Within r2SCAN, substitutional Ni on the Co sublattice at the Σ5 (310)/[001] STGB in fluorite CoSi2 (replacing Co at the most open boundary site, coverage of one solute atom per 0.89 nm²) (remark: not checked against measurements) is found to have an impurity segregation energy with respect to a substitutional lattice site in bulk CoSi2 (negative if bound) of -0.01 eV.

copper substituted for silicon at the coincidence interface joining the silicon-terminated (111) faces of CoSi2 and 3C-SiC (Γ = 1/1.10 atoms/nm², 9:13 interface supercell, twisted by 13.9°, SiC lattice strained 1.5% and 1.5%) was studied in PBEsol (remark: not checked against measurements; an idealized interface, with no sites tried inside the SiC), where its ΔE_seg for the lowest-energy segregation site, bulk CoSi2 substitutional reference (negative = attractive) equals -0.38 eV.

Within r2SCAN, As substituting for Si at the coincidence interface of Si-terminated CoSi2(111) with bcc Ta(110) (substitution at the Si site under greatest compression, one solute per 1.22 nm², 5:8 surface-cell ratio, relative rotation 24.7°, Ta under 0.5% and -1.5% strain) (remark: not checked against measurements; an idealized interface, with no sites tried inside the Ta) is found to have an impurity segregation energy with respect to a substitutional lattice site in bulk CoSi2 (negative if bound) of 0.29 eV.

Zr_Si at the CoSi2(111) (Si-terminated)/TaN(0001) (WC-type, Ta-terminated) coincidence interface (solute substitution for Si at a distance of 2.5 Å from the interface plane, one solute per 0.86 nm², 7:12 surface-cell coincidence, 10.9° rotation, strain on TaN -2.2% and -2.2%) was studied in r2SCAN (remark: not checked against measurements; an idealized interface, with no sites tried inside the TaN), where its impurity segregation energy with respect to a substitutional lattice site in bulk CoSi2 (negative if bound) equals -0.24 eV.

B substituting for Si at the coincidence interface of Si-terminated CoSi2(111) with N-terminated wurtzite AlN(000-1) (one solute atom per 1.10 nm², matched at 9:13 surface cells, rotated by 13.9°, AlN strained by 0.7% and 0.7%) was studied in RPBE (remark: not checked against measurements; an idealized interface, with no sites tried inside the AlN; the solute relaxes over 1 Å off that site), where its ΔE_seg for the lowest-energy segregation site, bulk CoSi2 substitutional reference (negative = attractive) equals -1.52 eV.

Mo substituting for Si at the coincidence interface of Si-terminated CoSi2(111) with two sheets of graphene (Si-site substitution (most compressed site), one solute atom every 1.10 nm², 3:7 lattice match of surface cells, rotated 10.9°, graphene under 0.1% and 0.1% strain) was studied in r2SCAN+rVV10 (remark: not checked against measurements; an idealized interface, with no sites tried inside the graphene), where its impurity segregation energy with respect to a substitutional lattice site in bulk CoSi2 (negative if bound) equals -0.20 eV.